Calculations on a Sb_Ga center in cubic gallium mononitride (1 in 16) with DD-RSH-CAM yield a computed largest spacing between adjacent energy levels near the Fermi level of 1.890 eV and a computed energy separation between the highest filled and lowest empty states of 1.699 eV. When undoped GaN (zincblende, F-43m) is measured, the band gap is 3.28 eV.
With HISS, we obtain for a film with its surfaces parallel to the (0001) planes of AgAu8Zn6 (about 11 Å thick (on the ordered crystal's own axes), with Pd for the outermost Au) a computed band gap E_g of 0.00 eV.
With DFT-HSE06, we obtain for the (101) surface of NbIr (space group P4/mmm) (4.6 Å film) (remark: doubtful: it includes the strain energy of another functional's geometry) an E_surf of 2.34 J/m^2.
With DFT-r2SCAN, we obtain for a Ta_Hf center in Cu3HfTi (space group No. 129) (1 in 8) a DOS near E_F (about ±0.4 eV) of 0.445 states/eV per atom.
With DFT-PBEsol, we obtain for a Te_As center in AsCaCu (space group No. 194) (1 in 8) a ΔE_sub of 0.67 eV.
With DFT-PBEsol, we obtain for a Te_Se center in AgCu8Se6 (space group No. 148) (1 in 12) a DOS near E_F (about ±0.4 eV) of 0.486 states/eV per atom.
With optPBE-vdW, we obtain for a Sn_Zn^0 center in NbSnTiZn (space group No. 47) (32-atom cell, from the pure elements) (remark: doubtful: it includes the strain energy of another functional's geometry) a formation energy E_f of 1.00 eV.
Calculations on Al5CoTaTi3 (space group No. 99) with DFT-PBEsol yield a B_0 of 139 GPa.
Calculations on RbNa2Ag3P2 (space group C2/m) with DFT-HSE06 yield a computed band gap E_g of 1.24 eV.
Calculations on the (110) surface of Sc2IrPt (space group P4/mmm) (9.1 Å film) with DFT (LDA) (remark: doubtful) yield a DOS near E_F (about ±0.2 eV) of 0.611 states/eV per atom.
With DFT-HSE06, we obtain for the AuBr4Cl2CuRb2(100) surface (space group No. 139) (3.7 Å film) a VBM depth below vacuum of 6.40 eV.
With DFT-PBEsol, we obtain for the IrRu4(10-11) surface (space group No. 166) (9.2 Å film) a WF of 4.71 eV.